Simulation summary

crystal	symmetry	functional	remark	result
Au3FrSeS	Cm, no. 8	r2SCAN	-	highest phonon frequency at q = 0 for the cell used in the calculation 326.2 cm-1; excess enthalpy over a mechanical mixture of P-3m1 FrAu3Se2 and P-3m1 FrAu3S2 2.41 meV atom⁻¹
CaScPO	Pmma	SG4	-	highest phonon frequency at q = 0 for the cell used in the calculation 532.9 cm-1
CsSnBr3	R-3c	B3LYP	-	highest phonon frequency at q = 0 for the cell used in the calculation 143.1 cm-1
SnMg2GeO6	C2/m, no. 12	MACE-MPA-0+D3(BJ) (machine-learned potential)	-	highest phonon frequency at q = 0 for the cell used in the calculation 689.1 cm-1
SnSiGe2	P-4m2	HISS	-	highest phonon frequency at q = 0 for the cell used in the calculation 399.7 cm-1; excess enthalpy over a mechanical mixture of F-43m SiGe and F-43m SnGe 51.36 meV atom⁻¹
Cu3Au-type Zn3Ti	-	PBEsol	-	highest phonon frequency at q = 0 for the cell used in the calculation 264.5 cm-1; VRH Poisson's ratio 0.329
Bi3Al2Ga3Sb2	C2, no. 5	PBEsol	-	highest phonon frequency at q = 0 for the cell used in the calculation 291.8 cm-1; excess enthalpy over a mechanical mixture of C2 Ga3Al2Sb5 and C2 Ga3Al2Bi5 6.379 meV atom⁻¹
YAlO3	Pnma	r2SCAN	-	highest phonon frequency at q = 0 for the cell used in the calculation 737.5 cm-1
NiRh2LaB	P4/mmm, no. 123	PET-OMat-S (machine-learned potential)	-	highest phonon frequency at q = 0 for the cell used in the calculation 591.2 cm-1
Pt2AlGaGe2	P-4m2	PBEsol	-	highest phonon frequency at q = 0 for the cell used in the calculation 273.6 cm-1; excess enthalpy over a mechanical mixture of F-43m PtGaGe and F-43m PtAlGe -1.108 meV atom⁻¹
CuLiNaPS4	I-4, no. 82	r2SCAN	-	highest phonon frequency at q = 0 for the cell used in the calculation 522.5 cm-1
NiCoNbSi2	F222, no. 22	HISS	doubtful	highest phonon frequency at q = 0 for the cell used in the calculation 562.1 cm-1; excess enthalpy over a mechanical mixture of I4/mmm NbNi2Si2 and I4/mmm NbCo2Si2 -79.96 meV atom⁻¹
Ga8Sb3As5	I-4m2	r2SCAN	-	highest phonon frequency at q = 0 for the cell used in the calculation 250.2 cm-1; excess enthalpy over a mechanical mixture of F-43m GaAs and F-43m GaSb 36.57 meV atom⁻¹
K3NaC4N4	Pm	PBEsol	-	highest phonon frequency at q = 0 for the cell used in the calculation 2105 cm-1
Mg2Ca2SeS3	Amm2, no. 38	SevenNet-0+D3(BJ) (machine-learned potential)	-	highest phonon frequency at q = 0 for the cell used in the calculation 332.5 cm-1
Ir2ZrHfAs2	P-4m2, no. 115	BEEF-vdW	-	highest phonon frequency at q = 0 for the cell used in the calculation 232.6 cm-1; excess enthalpy over a mechanical mixture of F-43m ZrIrAs and F-43m HfIrAs -0.435 meV atom⁻¹
LiSi2P3	Imm2, no. 44	r2SCAN	-	highest phonon frequency at q = 0 for the cell used in the calculation 526.3 cm-1
Zn3MgNa2KRbP4	Cm, no. 8	r2SCAN	-	highest phonon frequency at q = 0 for the cell used in the calculation 347.5 cm-1; excess enthalpy over a mechanical mixture of Fmm2 K2Na2MgZn3P4 and Fmm2 Rb2Na2MgZn3P4 3.054 meV atom⁻¹
AgAuGa4	P4/mmm	PET-OMAD-S (machine-learned potential)	-	highest phonon frequency at q = 0 for the cell used in the calculation 188.2 cm-1
Sr2NaO6I	Fm-3m, no. 225	r2SCAN	-	highest phonon frequency at q = 0 for the cell used in the calculation 774.8 cm-1
LuLaSe2F2	Amm2, no. 38	SOGGA	-	highest phonon frequency at q = 0 for the cell used in the calculation 436.3 cm-1
Cu3Co	C2/m, no. 12	MACE-MPA-0 (machine-learned potential)	-	highest phonon frequency at q = 0 for the cell used in the calculation 244.9 cm-1
ZnBeMgTe3	Imm2, no. 44	HSE12s	-	highest phonon frequency at q = 0 for the cell used in the calculation 459.5 cm-1
AcSr2NaTeSe3	Pm, no. 6	HSE06	-	highest phonon frequency at q = 0 for the cell used in the calculation 167.3 cm-1; excess enthalpy over a mechanical mixture of P2/m NaSr2AcTe4 and P2/m NaSr2AcSe4 3.713 meV atom⁻¹